Computed values

At the rVV10 level, an atomically thin sheet of scandium thallium sulfide (ScTl5S4) (C2/m, #12) (layer count 1) shows a formation enthalpy of -0.7 eV per atom. According to r²SCAN, Zn4AlIn3N4O4 (P1, #1) has a formation enthalpy of -1.1 eV per atom. At the r2SCAN+rVV10 level, vanadium carbide (V3C) (Cmcm, #63) shows a formation enthalpy of -0.4 eV per atom. According to MACE-MPA-0 (machine-learned potential), Mo3WReS9Te (Cm, #8) (remark: doubtful: it includes the strain energy of another functional's geometry) has a formation enthalpy of -0.7 eV per atom. According to GGA-PBEsol, intermetallic Y3PdAg2 (P4/mmm, #123) has a formation enthalpy of -0.5 eV per atom. At the HSE level, Na3TaS4 (sodium tetrathiotantalate) (I-42m, #121) shows a formation enthalpy of -1.2 eV per atom. According to r2SCAN+D3(BJ)-ATM, Ag2Cu4BiAsSe8 (Amm2, #38) has a formation enthalpy of -0.2 eV per atom. According to SevenNet-l3i5 (machine-learned potential), Hf2VS4Se2 (C2/m, #12) (remark: doubtful: it includes the strain energy of another functional's geometry) has a formation enthalpy of -1.2 eV per atom.